Computed values

compound  space group  theory  mixing energy relative to Cu2GeS3 and Cu2SnS3 in the Imm2 structure [meV/atom]
ordered Cu2Sn0.5Ge0.5S3  Cm  HSE12  1.718